First-principles data

crystal & system & functional & remark & result \\
\hline
hydrogenated amorphous silicon carbon nitride (SiCN:H) with 39 at.% H (model composition Si36N22C28H54) & reaction Si-N + HBr → Si-Br + H-N of one molecule with one Si-N bond, at one 1.79 Å bond picked for a low product, with the attacked Si bonded to 4 N, and the leaving N to 3 Si at angles of 112° and 127° to the bond, at the transition state & r²SCAN+rVV10 & the glass is a bond-switching model & q_Bader(attacked Si) 3.05 e; partial charge (Bader) on the leaving N -2.18 e; Bader charge on the Br atom of the molecule -0.46 e; Bader effective charge of the H atom that undergoes transfer 0.34 e \\
porous organosilicate glass (SiCOH) with two methyl groups to three Si (modelled as Si27C18O45H54) & reaction Si-O + HBr → Si-Br + H-O of one molecule with one Si-O bond, at one 1.62 Å bond picked as typical, with the attacked Si bonded to 4 O, and the leaving O to 2 Si at an angle of 141° to the bond, at the transition state & r²SCAN+rVV10 & the glass is a bond-switching model & q_Bader(attacked Si) 3.12 e; partial charge (Bader) on the leaving O -1.48 e; Bader charge on the Br atom of the molecule -0.67 e; Bader effective charge of the H atom that undergoes transfer 0.64 e \\
hydrogenated amorphous silicon carbide (SiC:H) with 42% H (modelled as Si40C44H60) & reaction Si-C + H2O → Si-OH + H-C of one molecule with one Si-C bond, at one 1.9 Å bond picked as typical, with the attacked Si bonded to 4 C, and the leaving C to 2 H and 2 Si at angles of 106°, 108° and 109° to the bond, before the molecule comes & r²SCAN+rVV10 & the glass is a bond-switching model & q_Bader(attacked Si) 2.76 e; partial charge (Bader) on the leaving C -1.39 e \\